At the HSE06 level, substitutional Sr on the Ba site (Sr_Ba) (10-fold site) in VBa3O5 (I4/mcm) (1-in-12 replacement) shows a theoretical gap between the highest occupied and lowest unoccupied levels of 2.353 eV, a total magnetization of the cell of 4 μB and a max. atomic spin moment m_s of 0.904 μB.
At the PBEsol level, Ge substituting for Bi (site 1 of 2) in KNaMg2Bi2 (P4mm) (1 in 8) shows a theoretical gap between the highest occupied and lowest unoccupied levels of 0.000 eV.
At the HISS level, substitutional O on the F site (O_F) in α-cristobalite BeF2 (P4_12_12) (1-in-16 replacement) shows a theoretical gap between the highest occupied and lowest unoccupied levels of 5.635 eV, a total magnetization of the cell of 1 μB and a max. atomic spin moment m_s of 0.742 μB.
At the N12 level, CoBaP2O7 (P-1) shows a theoretical gap between the highest occupied and lowest unoccupied levels of 0.613 eV.
At the HSE06 level, Mo substituting for Nb (next to 2 As and 4 P) in TaNbAsP (P1) (1 in 12) shows a theoretical gap between the highest occupied and lowest unoccupied levels of 0.000 eV.
According to HSE06, substitutional Si on the N site (Si_N) (site 6 of 8) in ScYN2 (Pmm2) (1-in-16 replacement) has a theoretical gap between the highest occupied and lowest unoccupied levels of 0.000 eV.
At the r2SCAN+rVV10 level, a neutral Bi vacancy (7-fold site) in LiBi4Nb3O14 (C2/c) (44-atom cell) shows a theoretical gap between the highest occupied and lowest unoccupied levels of 0.411 eV.
At the r2SCAN+rVV10 level, Zn substituting for In in Ti3InN (Pm-3m) (1 in 8) shows a theoretical gap between the highest occupied and lowest unoccupied levels of 0.000 eV.